Computed values

Hf5ZrO2 [C2] / DFT (r2SCAN) / mean distance from Zr to its 2 nearest neighbours 2.276 Å / mean distance from Hf to its 2 nearest neighbours 2.234 Å